First-principles data

## Cu2BeBr4 in I-42m
hybrid DFT (HSE06) results
calculated bandgap energy: 3.62 eV

## Ac2PtZn3 in Pmm2
DFT (r2SCAN) results
ρλ product along the least favorable axis: 23.4 ×10⁻¹⁶ Ω m²

## Sc11Si10 in I4/mmm
DFT (r2SCAN) results
Drude plasma frequency: 1.32 eV
rms Fermi velocity ⟨v_F²⟩^(1/2): 1.39 ×10⁵ m/s
product of resistivity and mean free path: 43.7 ×10⁻¹⁶ Ω m²
smallest principal plasma frequency: 1.13 eV
maximum Drude plasma frequency: 1.40 eV
electrical resistivity times electron mean free path (ρ·λ) for transport along the best axis: 38.0 ×10⁻¹⁶ Ω m²

## Li3CoMn2O6 in C2
r2SCAN+U results
electron effective mass m_e* at 7° from a: 4.6 m_e
electron m* at 7° relative to the a–b plane normal: 22 m_e
electron mass parallel to the b-axis: 30 m_e

## Na4ThS4 in C2/m
r2SCAN+rVV10 results
hull distance: 49 meV/atom
cohesive energy E_c: 4.23 eV per atom
mass per unit volume: 3.18 g/cm³
formation energy per atom including spin-orbit coupling: -1.649 eV per atom

## CsSmMo2O8 in P-3m1
r2SCAN shifted to the HSE06 gap results
n_o(589 nm): 1.78
refractive index n_c at 589 nm: 1.82

## WAl5 in R-3c
DFT (r2SCAN) results
unscreened Drude plasma energy: 4.07 eV
energy of the lowest-lying plasmon: 18.28 eV
solar absorptance at zero transmittance: 45 %
luminous transmittance T_lum for a 10 nm thin film: 17 %
width of the energy range where the principal components of Re ε differ in sign: 0.00 eV
average interband ε₂ between 800 and 2500 nm: 21

## Ca3BN2I3 in R32
r2SCAN+rVV10 shifted to the HSE06 gap results
n_o(589 nm): 1.97
refractive index n_c at 589 nm: 2.05

## La3Pd3Al in Cmcm
DFT (r2SCAN) results
average Bader charge of La: 1.32 e
average Bader charge of Pd: -1.52 e
average Bader charge of Al: 0.60 e

## La6Ir3Ag in P21/m
DFT (r2SCAN) results
elastic shear modulus: 14.7 GPa
Young's modulus E: 40.3 GPa
Poisson ratio: 0.37
mass per unit volume: 8.31 g/cm³
bulk modulus of elasticity: 48.4 GPa
universal elastic anisotropy (A_U): 0.83

## CrFe2Pd8 in C2/m
DFT (r2SCAN) results
V_zz at the Cr nucleus: 1.05 ×10²¹ V/m²
Cr-site field-gradient asymmetry parameter: 0.84
size of the Cr NMR quadrupolar coupling C_Q: 3.79 MHz
highest-frequency Cr NQR line: 2.11 MHz
V_zz at the Fe nucleus: -1.67 ×10²¹ V/m²
Fe-site field-gradient asymmetry parameter: 0.30

## Sr2Au4Al3Ge in P-4m2
DFT (r2SCAN) results
optical absorption per unit volume of a small spherical particle in water between 400 and 700 nm: 26 μm²/μm³
optical absorption per unit volume of a small spherical particle in water between 700 and 1350 nm: 3.6 μm²/μm³

## MgNi2In4 in R-3m
DFT (r2SCAN) results
Drude plasma frequency: 5.79 eV
rms Fermi velocity ⟨v_F²⟩^(1/2): 7.52 ×10⁵ m/s
product of resistivity and mean free path: 11.8 ×10⁻¹⁶ Ω m²
smallest principal plasma frequency: 3.84 eV
maximum Drude plasma frequency: 6.54 eV
electrical resistivity times electron mean free path (ρ·λ) for transport along the best axis: 9.53 ×10⁻¹⁶ Ω m²

## Ba4GaAs4 in P42/nmc
r2SCAN+rVV10 results
average volume per atom: 33.4 Å3/atom

## TiNiAs in P-62m
DFT (r2SCAN) results
T_N: 332 K
T_MFA: 407 K
Θ_CW: 107 K
magnon bandwidth: 328 meV
maximum magnon propagation speed: 77 km s⁻¹

## Sc2Mn3Si5 in Ibam
DFT (r2SCAN) results
magnetization M: 0.06 μ_B/atom

## NiVSbO6 in P-31c, 121Sb nuclear gamma resonance (NGR) spectrum
DFT (r2SCAN) results
Sb IS vs. InSb: 7.82 mm/s
quadrupole coupling eQV_zz at the Sb site: -1.73 mm/s
V_zz at the Sb nucleus: 3.94 ×10²¹ V/m²
Sb-site field-gradient asymmetry parameter: 0.00

## Sc3AgIn2 in P4/mmm
DFT (r2SCAN) results
remark: metallic, and in good metals electrons carry most of the heat
B/G ratio: 2.26
longitudinal sound velocity: 4.49 km s⁻¹
transverse sound velocity: 2.37 km s⁻¹
average speed of sound: 2.65 km s⁻¹
Debye temp.: 283 K
minimum lattice contribution to the thermal conductivity: 0.66 W/(m K)

## Li2SnP2O7 in P-1
DFT (r2SCAN) results
V_zz at the Sn nucleus: -13.1 ×10²¹ V/m²
Sn-site field-gradient asymmetry parameter: 0.43

## K2PaNpO6 in Fm-3m
DFT (r2SCAN) results
electron DOS mass m_de: 8.6 m_e
effective density of states in the conduction band at 300 K: 6.3e+20 cm^-3
E(next same-spin CB) − E(lowest CB): 0.00 eV
spin splitting between the conduction band edges: 0.48 eV
hole effective mass m_h*: 3.0 m_e
DOS effective mass m*_DOS (holes): 1.7 m_e

## NbS2 in Cmcm
hybrid DFT (HSE06) results
calculated direct band gap: 0.64 eV

## ZrSnO3 in R-3
r2SCAN+rVV10 results
elastic shear modulus: 24.1 GPa
Young's modulus E: 60.2 GPa
Poisson ratio: 0.25
mass per unit volume: 4.97 g/cm³
bulk modulus of elasticity: 23.0 GPa
universal elastic anisotropy (A_U): 7.2

## NiPt2Sn8 in P-1
DFT (r2SCAN) results
Ni 3d orbital occupancy per atom: 8.9
occupied Ni 3d band center relative to the Fermi level: -2.33 eV
Pt 5d orbital occupancy per atom: 9.0
occupied Pt 5d band center relative to the Fermi level: -3.78 eV
Sn 5s orbital occupancy per atom: 1.6
occupied Sn 5s band center relative to the Fermi level: -7.04 eV

## Li2Cu2NpSe4 in C2/m
DFT (r2SCAN) results
average Bader volume per Li atom: 4.4 Å³
average Bader volume per Cu atom: 14.0 Å³
average Bader volume per Np atom: 19.7 Å³
average Bader volume per Se atom: 33.0 Å³